Calculated properties

When the aqueous cleavage of the Si-O bond of Si(OSiH3)2(OH)-OSiH3 (a cluster model of SiO2) by HCl (3 further explicit waters, etchant at 1 mol/L, its parts already together, direct path with no adduct) is calculated with r²SCAN-D4/SMD//B3LYP-D4 (remark: this method missed its lab check), the effective activation Gibbs energy at 25 °C (maximum rise above the lowest preceding minimum, reactants included) is 96.5 kJ/mol and the log10 of the reaction rate per bond in 1/s from the Eyring equation at 25 °C with the preassociated etchant complex at 1 M is -4.1.

When the oxidation of the Ge–H bond in the SiGe cluster model GeH(SiH₃)F–H by H₂O₂ in aqueous solution (3 further explicit waters, etchant at 1 mol/L, a second alternative to the lowest path found, multistep oxidation) is calculated with PBE0-D3(BJ)/SMD//B3LYP-D4 (remark: this method missed its lab check; rough, as a constrained structure stands in for a saddle; a closed shell was kept, though an open one is lower; ωB97M-V's barriers for Ge and SiGe are far above those from measured etch rates), the effective activation Gibbs energy at 25 °C (maximum rise above the lowest preceding minimum, reactants included) is 139.6 kJ/mol.

We ran ωB97M-V/SMD//B3LYP-D4 on the aqueous oxidation of the Si-Sb bond of SiH2(OH)-SbH2 (a cluster model of antimony-doped silicon) by H2O2 (3 further explicit waters, etchant at 1 mol/L, multistep oxidation) (remark: this method missed its lab check) and found that its effective activation Gibbs energy at 25 °C (maximum rise above the lowest preceding minimum, reactants included) is 85.5 kJ/mol, its log10 of the pseudo-first-order Eyring rate constant per bond in s⁻¹ at 25 °C and 1 mol/L etchant is -2.2 and its log_10 of the second-order transition-state theory rate constant per bond in M⁻¹ s⁻¹ (25 °C, dilute limit) is -2.2.

When the aqueous oxidation of the Si-H bond of Si(SiH3)(NH2)(OH)-H (a cluster model of silicon with nitrogen) by HO2⁻ (1 M etchant, +3 explicit H2O, multi-step oxidation) is calculated with ωB97M-V/SMD//B3LYP-D4 (remark: this method missed its lab check; probably overstates the barrier, as another protonated group would leave first; probably too high, as this functional overestimates saddles with a long O-O bond), the Gibbs energy of activation at 25 °C taken as the largest increase from the reactants or any preceding minimum on or off the reaction path is 58.6 kJ/mol, the log10 of the pseudo-first-order Eyring rate constant per bond in s⁻¹ at 25 °C and 1 mol/L etchant is 2.5 and the log_10 of the second-order transition-state theory rate constant per bond in M⁻¹ s⁻¹ (25 °C, dilute limit) is 3.9.

We ran ωB97M-V/C-PCM//B3LYP-D4 on the HF-induced Si-Si cleavage of the SiGe model cluster SiH₂(OH)-Si(GeH₃)₃ in water (with 3 extra explicit water molecules and 1 M etchant, via an associative route) (remark: this method missed its lab check) and found that its effective activation Gibbs energy at 25 °C (maximum rise above the lowest preceding minimum, reactants included) is 72.8 kJ/mol and its log10 of the pseudo-first-order Eyring rate constant per bond in s⁻¹ at 25 °C and 1 mol/L etchant is 0.0.

When the aqueous oxidation of the Si-Si bond of SiF-Si at a corner of a ten-atom cage cut from silicon and capped with H, as on a (111) face (a cluster model of silicon) by H2O2 (1 M etchant, +3 explicit H2O, multi-step oxidation) is calculated with r²SCAN-D4/SMD//B3LYP-D4 (remark: this method missed its lab check), the effective activation Gibbs energy at 25 °C (maximum rise above the lowest preceding minimum, reactants included) is 54.1 kJ/mol and the log10 of the pseudo-first-order Eyring rate constant per bond in s⁻¹ at 25 °C and 1 mol/L etchant is 3.3.

When Ge-Si bond breaking by HF₂⁻(aq) in SiGe modeled as a GeH(GeH₃)₂-SiH₃ cluster (direct mechanism with no adduct intermediate, 3 additional explicit waters, etchant concentration 1 mol/L) is calculated with ωB97M-V/SMD//B3LYP-D4 (remark: this method missed its lab check; ωB97M-V's barriers for Ge and SiGe are far above those from measured etch rates), the effective activation Gibbs energy at 25 °C (maximum rise above the lowest preceding minimum, reactants included) is 178.0 kJ/mol, the log10 of the pseudo-first-order Eyring rate constant per bond in s⁻¹ at 25 °C and 1 mol/L etchant is -18.4 and the log_10 of the second-order transition-state theory rate constant per bond in M⁻¹ s⁻¹ (25 °C, dilute limit) is -18.4.

When the reaction [B(OH)₃–F]⁻(aq) + H2O (B–F bond scission) (3 further explicit waters, in pure water, dissociative path) is calculated with DLPNO-CCSD(T)/CBS//B3LYP-D4 plus ωB97M-V/SMD solvation (remark: this method missed its lab check), the effective activation Gibbs energy at 25 °C (maximum rise above the lowest preceding minimum, reactants included) is 47.8 kJ/mol and the log10 of the pseudo-first-order Eyring rate constant per bond in s⁻¹ at 25 °C in pure water is 4.4.

We ran ωB97M-V/C-PCM//B3LYP-D4 on the aqueous oxidation of the Si-Si bond of SiH(GeH3)2-SiH3 (a cluster model of SiGe) by peracetic acid (one-step oxidation, [etchant] = 1 M, 3 extra explicit H2O) (remark: this method missed its lab check) and found that its effective activation Gibbs energy at 25 °C (maximum rise above the lowest preceding minimum, reactants included) is 126.8 kJ/mol and its log10 of the pseudo-first-order Eyring rate constant per bond in s⁻¹ at 25 °C and 1 mol/L etchant is -9.4.

We ran LC-ωPBE-D3(BJ)/SMD//B3LYP-D4 on the aqueous reaction Si(CH₃)₂(OH)-OSi(OH)₃ + H2O (Si–O cleavage, low-k organosilicate cluster model) (3 further explicit waters, in pure water, a second alternative to the lowest path found, associative path) (remark: this method missed its lab check) and found that its effective activation Gibbs energy at 25 °C (maximum rise above the lowest preceding minimum, reactants included) is 142.6 kJ/mol.

When the aqueous-phase scission of the Si-O linkage by HF₂⁻ in the Si(CH₃)₂(OH)-OH cluster representing an organosilicate low-κ dielectric (3 additional explicit water molecules, 1 M etchant, associative pathway, not the lowest path found) is calculated with LC-ωPBE-D3(BJ)/SMD//B3LYP-D4 (remark: this method missed its lab check), the effective activation Gibbs energy at 25 °C (maximum rise above the lowest preceding minimum, reactants included) is 70.6 kJ/mol.

When Si-C cleavage by HF₂⁻(aq) in Si(OH)₃-CH(SiH₃)₂ (cluster model for SiC or SiCO) (with 3 extra explicit water molecules and 1 M etchant, via an associative route) is calculated with ωB97M-V/C-PCM//B3LYP-D4 (remark: this method missed its lab check), the effective activation Gibbs energy at 25 °C (maximum rise above the lowest preceding minimum, reactants included) is 116.2 kJ/mol and the log10 of the pseudo-first-order Eyring rate constant per bond in s⁻¹ at 25 °C and 1 mol/L etchant is -7.6.

When the aqueous cleavage of the Si-O bond of Si(OSiH3)2(CH3)-OSiH3 (a cluster model of a low-k organosilicate) by water (helped by H2SO4) (3 further explicit waters, etchant at 1 mol/L, its parts already together, associative path) is calculated with PBE0-D3(BJ)/SMD//B3LYP-D4 (remark: this method missed its lab check), the effective activation Gibbs energy at 25 °C (maximum rise above the lowest preceding minimum, reactants included) is 90.8 kJ/mol and the log10 of the reaction rate per bond in 1/s from the Eyring equation at 25 °C with the preassociated etchant complex at 1 M is -3.1.

We ran r²SCAN-D4/SMD//B3LYP-D4 on Si–Si bond rupture in aqueous medium with HF as the etching species (silicon represented by the cluster Si(OH)F₂–SiH₃) (3 additional explicit water molecules, 1 M etchant, associative pathway, not the lowest path found) (remark: this method missed its lab check) and found that its effective activation Gibbs energy at 25 °C (maximum rise above the lowest preceding minimum, reactants included) is 87.7 kJ/mol.

When the reaction of SiF₃-OPO(OH)₂ (phosphosilicate glass model cluster) with HF in water to break the Si–O bond (3 additional explicit water molecules, 1 M etchant, associative pathway, not the lowest path found) is calculated with r²SCAN-D4/SMD//B3LYP-D4 (remark: this method missed its lab check; rough, as a constrained structure stands in for a saddle; a structure keeps a stray imaginary mode), the effective activation Gibbs energy at 25 °C (maximum rise above the lowest preceding minimum, reactants included) is 36.4 kJ/mol.

When the aqueous oxidation of the Si-Sb bond of SiH2(OH)-SbH2 (a cluster model of antimony-doped silicon) by peracetic acid (1 M etchant, +3 explicit H2O, multi-step oxidation) is calculated with r²SCAN-D4/SMD//B3LYP-D4 (remark: this method missed its lab check; B3LYP-D4 and ωB97M-V disagree, so the saddle may be misplaced), the effective activation Gibbs energy at 25 °C (maximum rise above the lowest preceding minimum, reactants included) is 83.5 kJ/mol and the log10 of the pseudo-first-order Eyring rate constant per bond in s⁻¹ at 25 °C and 1 mol/L etchant is -1.8.

We ran DLPNO-CCSD(T)/CBS//B3LYP-D4 plus ωB97M-V/SMD solvation on the aqueous oxidation of the Si-Si bond of Si(BH3⁻)(SiH3)(OH)-SiH3 (a cluster model of silicon with boron) by HO2⁻ (1 M etchant plus 3 more explicit water molecules, one-step oxidation channel, not the lowest channel identified) (remark: this method missed its lab check; continuum solvation is poor at so high a charge) and found that its effective activation Gibbs energy at 25 °C (maximum rise above the lowest preceding minimum, reactants included) is 56.4 kJ/mol.

We ran ωB97M-V/C-PCM//B3LYP-D4 on Si–Si bond cleavage in SiH(SiH₃)₂-SiH₃ (a cluster model of silicon) via acid hydrolysis with aqueous H₃O⁺ (direct mechanism with no adduct intermediate, 3 additional explicit waters, etchant concentration 1 mol/L) (remark: this method missed its lab check; probably too high, as the hydronium must stay beside the bond) and found that its effective activation Gibbs energy at 25 °C (maximum rise above the lowest preceding minimum, reactants included) is 200.2 kJ/mol and its log10 of the pseudo-first-order Eyring rate constant per bond in s⁻¹ at 25 °C and 1 mol/L etchant is -22.3.

When the oxidation of the Si–Ge bond in the SiGe cluster model Si(GeH₃)(OH)₂-GeH₃ by HOCl in aqueous solution (1 M etchant, +3 explicit H2O, multi-step oxidation) is calculated with PBE0-D3(BJ)/SMD//B3LYP-D4 (remark: this method missed its lab check; ωB97M-V's barriers for Ge and SiGe are far above those from measured etch rates), the effective activation Gibbs energy at 25 °C (maximum rise above the lowest preceding minimum, reactants included) is 72.9 kJ/mol and the log10 of the pseudo-first-order Eyring rate constant per bond in s⁻¹ at 25 °C and 1 mol/L etchant is 0.0.

When Si–N bond scission by aqueous HF/CH3COOH in the SiN_x model cluster Si(NH₂)₃-NHSiH₃ (3 additional explicit water molecules, 1 M preassociated etchant, alternative associative pathway, not the lowest path found) is calculated with PBE0-D3(BJ)/SMD//B3LYP-D4 (remark: this method missed its lab check; ωB97M-V's Si-N barriers are far below those from measured etch rates), the effective activation Gibbs energy at 25 °C (maximum rise above the lowest preceding minimum, reactants included) is 52.7 kJ/mol.

We ran ωB97M-V/C-PCM//B3LYP-D4 on the nucleophilic cleavage by F⁻ of the Si–N bond in the Si(NH₂)(OH)₂-NH₂ cluster model of Si3N4 in aqueous media (with 3 extra explicit water molecules and 1 M etchant, via an associative route) (remark: this method missed its lab check; ωB97M-V's Si-N barriers are far below those from measured etch rates) and found that its effective activation Gibbs energy at 25 °C (maximum rise above the lowest preceding minimum, reactants included) is 57.9 kJ/mol and its log10 of the pseudo-first-order Eyring rate constant per bond in s⁻¹ at 25 °C and 1 mol/L etchant is 2.7.

We ran ωB97M-V/SMD//B3LYP-D4 on the aqueous cleavage of the Si-N bond of Si(NH2)2F-N(SiH3)2 (a cluster model of silicon nitride) by water (helped by H3PO4) (3 further explicit waters, etchant at 1 mol/L, associative path) (remark: this method missed its lab check; ωB97M-V's Si-N barriers are far below those from measured etch rates) and found that its effective activation Gibbs energy at 25 °C (maximum rise above the lowest preceding minimum, reactants included) is 26.1 kJ/mol, its log10 of the pseudo-first-order Eyring rate constant per bond in s⁻¹ at 25 °C and 1 mol/L etchant is 8.2 and its log_10 of the second-order transition-state theory rate constant per bond in M⁻¹ s⁻¹ (25 °C, dilute limit) is 8.2.

When the aqueous cleavage of the Ge-O bond of GeH3-OH by H2O2 (keeping its O-O bond) (3 additional explicit water molecules, 1 M etchant, associative pathway, not the lowest path found) is calculated with r²SCAN-D4/SMD//B3LYP-D4 (remark: this method missed its lab check; rough, as a constrained structure stands in for a saddle), the effective activation Gibbs energy at 25 °C (maximum rise above the lowest preceding minimum, reactants included) is 70.1 kJ/mol.

When the aqueous cleavage of the Si-Ge bond of SiH3-GeH3 (a cluster model of SiGe) by F⁻ (3 further explicit waters, etchant at 1 mol/L, associative path) is calculated with ωB97M-V/C-PCM//B3LYP-D4 (remark: this method missed its lab check; ωB97M-V's barriers for Ge and SiGe are far above those from measured etch rates), the effective activation Gibbs energy at 25 °C (maximum rise above the lowest preceding minimum, reactants included) is 59.9 kJ/mol and the log10 of the pseudo-first-order Eyring rate constant per bond in s⁻¹ at 25 °C and 1 mol/L etchant is 2.3.